Calculated properties

* non-crystalline InGaZnO4, O atom (bonded to 3 In and 1 Zn; 3.36 Å from the defect) at interstitial H (charge +1; as a hydroxyl; nearest metals Ga at 2.4 Å, Ga at 2.6 Å, In at 2.7 Å, In at 2.8 Å and In at 2.8 Å): r2SCAN meta-GGA (remark: such values missed their lab check; a learned potential made the glass) NQCC C_Q for ¹⁷O 3.66 MHz, electric field gradient asymmetry parameter 0.73